First-principles data

With LAK, we obtain for Li$_{6}$AlP$_{3}$ (space group I-4m2) a net moment of 0.00 μB per atom.

With r2SCAN, we obtain for Sr$_{2}$CuMnO$_{5}$ (space group P4$_{2}$/mmc) an energy of formation of -2.29 eV per atom.

Calculations on VOsBe (space group Pnma) with r2SCAN yield a volume of 11.8 Å³ per atom.

Calculations on La$_{2}$PuCu$_{2}$ (space group P4/mbm) with PBE yield a volume of 25.6 Å³ per atom.

Calculations on GdThN$_{2}$ (space group I4$_{1}$/amd) with r2SCAN yield a net moment of 0.00 μB per atom.

With LAK, we obtain for potassium phosphide (space group P6$_{3}$cm) a net moment of 0.00 μB per atom.

Calculations on LiLa$_{2}$SbN$_{4}$ (space group P2$_{1}$/m) with r2SCAN+rVV10 yield a volume of 14.9 Å³ per atom.

Calculations on MnPdCl6 (space group P-31m) with r2SCAN+U+rVV10 (remark: the magnetic order is undecided) yield a largest atomic moment of 4.45 μB, a magnetisation of 0.00 T and a lead of parallel spins over the best other order of 0.0 meV per magnetic atom.

Calculations on UCoC$_{2}$ (space group P4/nmm) with r2SCAN yield a largest atomic moment of 1.01 μB, a magnetisation of 0.00 T, a size of the spin polarisation at Fermi level of 0.0 % and a lead of parallel spins over the best other order of -39 meV per magnetic atom.

With r2SCAN, we obtain for EuTa$_{2}$Os$_{4}$Si$_{2}$ (space group I4/mmm) a net moment of 0.00 μB per atom.

Calculations on IrAl$_{5}$ (space group I4/mcm) with PBE yield a volume of 16.9 Å³ per atom.

Calculations on GaMoO(PO$_{4}$)$_{2}$ (space group P4cc) with r2SCAN+U yield a density of 3.66 g/cm³ and an energy above competing phases of 2 meV/atom.